Computed values

compound; case; theory; remark; Ru 3d5/2 core-level shift with respect to the substrate line [eV]
bare RuAl(110); "surface Ru atom (bonded to 6 Al and 4 Ru, and to P of the adsorbate; 0.1 Å above the adsorbate-free surface's top heavy atom) beside intact adsorbed PCl3, coverage 1.00 per nm²"; PBEsol ΔSCF on r2SCAN+rVV10 geometries; "its lab check passed, but had no case like this; at best metastable, as a reacted form is lower"; 0.38